DFT results

[DFT-HSE06] alpha-Al2O3 (R-3c), complex formed by an interstitial hydrogen atom and calcium incorporated on the aluminum sublattice, charge +2, spin 1, about C1 symmetry, nucleus: Ca with 6 O at 2.08 to 2.42 Å, part of the defect, 4.11 Å from the atom with the most spin (remark: the isotropic part lacks core polarization): ⁴³Ca hyperfine tensor eigenvalue of smallest absolute value = -10.4 MHz, intermediate-magnitude principal value of the ⁴³Ca hyperfine tensor = -13.2 MHz, principal ⁴³Ca hyperfine coupling largest in magnitude = -16.5 MHz